First-principles data

Co at the symmetric Σ9 (221)[1-10] tilt GB in Rh (fcc), solute in place of Rh, solute density per area 2.31 nm⁻² | PBEsol | Co solute magnetic moment 1.52 Bohr magnetons
Co substituting for Ni at the Σ5 (210)[001] symmetric tilt grain boundary in CsCl-type NiAl, 2.73 solute atoms per nm² | r2SCAN (remark: the solute's site lies off the boundary plane; the functionals differ on the solute's moment) | Co solute magnetic moment 1.06 Bohr magnetons